r2SCAN gives GaIn₃IrCa (Pmma, No. 51) a distance between the nearest iridium and indium atoms of 2.58 Å, a distance between the nearest iridium and gallium atoms of 2.69 Å and a distance between the nearest calcium and iridium atoms of 3.17 Å.
r2SCAN predicts that PdTeSe (Pmn2₁, No. 31) has an interband imaginary permittivity ε″ at 3 eV of 8.7 and an interband imaginary permittivity ε″ at 5 eV of 6.1.
r2SCAN predicts that Ag₂P₂O₇ (C2/m, No. 12) has a hole effective mass along the b axis of 0.77 m0, a hole mass 18° off [101] of 2.8 m0 and a hole mass 8° off [101̄] of 8.2 m0.
r2SCAN predicts that LaCu4AsP2 (P4/nmm) has a Fermi-level density of states of 0.15 per eV per atom.
r2SCAN gives SrRh4Sn6 (I-42m) an average imaginary part of the interband relative permittivity (800–2500 nm) of 15.
r²SCAN+rVV10 predicts that HoLi₂CsI₆ (R3̄, No. 148) (remark: 4f levels left out) has a ΔE_hull of 29 meV atom⁻¹, a mass per unit volume of 4.08 g cm⁻³ and a spin-orbit-corrected formation energy per atom of -1.517 eV/atom.
HSE06 gives Rh2O3(III)-type indium sesquioxide a calculated Eg (direct) of 2.61 eV and a calculated electronic band gap Eg with SOC included of 2.61 eV. When In2O3 (bixbyite, Ia-3) is measured, the band gap is 2.7 eV (indirect, from optical absorption, approximate). When In2O3 (cubic, Ia-3) is measured, the band gap is 2.8 eV (direct).
r2SCAN predicts that ZnPt₅ (Cmmm, No. 65) has a bare intraband plasma frequency ħω_p of 4.92 eV, a minimum principal-axis bare plasma energy ħω_p,min of 4.05 eV, a localised surface plasmon Q factor (−ε1/ε2) for 633 nm light of 0.63, a solar absorptance of an opaque sample of 27 %, a visible light transmittance of a 10 nm film of 16 % and a spectral extent of optical hyperbolicity of 0.00 eV.
HSE06 predicts that ZrHSCl (R3m, No. 160) has a calculated Eg (direct) of 3.09 eV and a calculated electronic band gap Eg with SOC included of 2.94 eV.
r²SCAN+rVV10 gives C7H7CuINO2 (P21/c) a cell volume per atom of 11 Å3/atom.
r²SCAN shifted to the HSE06 gap gives Pb4O(BO3)(PO4) (P21/c) a static index of refraction (electronic only) of 2.10, an ε_inf of 4.42, a real part of the complex refractive index at 589 nm of 2.17, a Δn(λ → ∞) of 0.048, a birefringence at a wavelength of 589 nm of 0.064 and a constringence of 22.
r²SCAN+rVV10 gives C₁₅H₂₁NO₂ (P1̄, No. 2) a ΔE_hull of 106 meV atom⁻¹, a cohesive energy of 4.70 eV/atom and a mass per unit volume of 1.32 g cm⁻³.
r²SCAN+U predicts that hureaulite (Mn₅(HPO₄)₂(PO₄)₂·4H₂O) has a distance between the nearest hydrogen and oxygen atoms of 0.97 Å, a distance between the nearest phosphorus and oxygen atoms of 1.52 Å and a distance between the nearest manganese and oxygen atoms of 2.13 Å.
r²SCAN+rVV10 gives K3Ag2SnCl9 (P-3m1) an Ag 4d PDOS at EF (states/eV/Ag atom) of 0.094, a Sn 5s PDOS at EF (states/eV/Sn atom) of 0.013, a Sn 5p PDOS at EF (states/eV/Sn atom) of 0.002 and a Cl 3p PDOS at EF (states/eV/Cl atom) of 0.027.
r²SCAN+U predicts that IrRuNiBa₃O₉ (P3̄m1, No. 164) has a Ni spin moment magnitude (with SOC) of 1.74 μB, a Ru spin moment magnitude (with SOC) of 1.42 μB, an Ir spin moment magnitude (with SOC) of 0.65 μB and a net spin magnetisation including spin-orbit coupling of 1.19 μB per formula unit.
r²SCAN+rVV10 predicts that cuprous mercuric iodide (Cu₂HgI₄) (P4̄2m, No. 111) has a ΔE_hull of 10 meV atom⁻¹, a cohesive energy of 2.36 eV/atom, a mass per unit volume of 6.11 g cm⁻³ and a spin-orbit-corrected formation energy per atom of -0.234 eV/atom. In the lab, Cu2HgI4 (α, tetragonal) shows a density of 6.116 g/cm³.
r2SCAN predicts that Y6Pt5Ag (Immm) has a spectral extent of optical hyperbolicity of 0.00 eV and an average imaginary part of the interband relative permittivity (800–2500 nm) of 15.
r2SCAN gives IrFr₃H₆ (Fm3̄m, No. 225) an average Bader charge of Fr of 0.79 e, an average Bader charge of Ir of 0.12 e and an average Bader charge of H of -0.42 e.
r2SCAN predicts that Mo₄V₃Nb (P4/mmm, No. 123) (remark: metallic, and in good metals electrons carry most of the heat) has a Pugh ratio (K/G) of 3.40, a longitudinal speed of sound of 6.09 km s⁻¹, a shear-wave speed cs of 2.80 km s⁻¹, an average speed of sound of 3.15 km s⁻¹, a Debye temp. of 382 K and a κ_min of 1.1 W/m·K.
r2SCAN gives Ga₃Cu₈Mg (P3m1, No. 156) a reflectance at 450 nm of 65 %, a reflectance at 550 nm of 73 %, a reflectance at 633 nm of 77 % and a reflectance at 650 nm of 76 %.
r2SCAN gives CdLa₂B₁₀O₁₉ (C2, No. 5) an electronic band gap at the r2SCAN level without SOC of 5.36 eV.
r2SCAN predicts that La2In (P-6m2) has a slope of ln(magnetic moment) vs. ln(volume) of 1.00 and a bulk modulus of 41.2 GPa.
r2SCAN predicts that NiZr₂Ge (P2₁/m, No. 11) has a Zr 4d PDOS at EF (states/eV/Zr atom) of 1.02, a Ni 3d PDOS at EF (states/eV/Ni atom) of 0.53, a Ge 4s PDOS at EF (states/eV/Ge atom) of 0.017 and a Ge 4p PDOS at EF (states/eV/Ge atom) of 0.24.
r2SCAN gives the Mössbauer hyperfine parameters of 57Fe in alpha-iron tetraphosphide a mean IS (rel. to alpha-iron) of 0.09 mm/s.